Calculations on hexagonal Sm₃WO₆Cl₃ [P6₃/m, #176] with r2SCAN+rVV10 yield a density of 7.26 g/cm³ and an energy above competing phases of -51 meV/atom.

With r2SCAN+rVV10, we obtain for In2Ga4O9 [C2/m] a bulk modulus of 165 GPa.